Compound, Symmetry, Method, Bulk modulus K [GPa]
Zr-Au-Al compound ZrAuAl₂, "P4/mmm, No. 123", PBEsol, 129